At the rev-vdW-DF2 level, neutral As on the In site (AsIn) (site 1 of 5) in In5AlAs4Sb2 (P1, no. 1) (24-atom cell) shows a calculated HOMO-LUMO gap of 0.000 eV. At the rev-vdW-DF2 level, a Ge5Si(10-10) slab (P-62m, no. 189) (11.9 Å film, hydrogen-capped) shows an ionisation energy of 4.53 eV. At the rMS-RPBEl level, the (10-10) surface of Sc6IrSb2 (P-62m) (19.8 Å film) shows a workfunction of 3.04 eV. At the HSEsol level, Cr substituting for Sn in a sheet of WSnS4 (1 in 6) (remark: doubtful) shows a density of states N(E) averaged over approximately E_F ± 0.4 eV of 0.153 states/eV per atom. According to MACE-MPA-0 (machine-learned potential), FeCu4Se2S2 (Fmm2, no. 42) has an incompressibility of 60 GPa. At the PET-OMat-S (machine-learned potential) level, the (10-10) face of vanadium molybdenum silicide (VMoSi) (P-62m, no. 189) (11.5 Å film) shows a surface energy of 2.40 J/m². At the PBEsol level, IrPTe (Pca2_1, no. 29) shows a polycrystalline transverse sound velocity of 3.172 km/s and a θ_D from elastic constants of 397.5 K. At the r2SCAN level, the (10-10) face of PdNi5 intermetallic (P-62m, no. 189) (7.5 Å film) (remark: doubtful: it includes the strain energy of another functional's geometry) shows a surface energy of 2.17 J/m².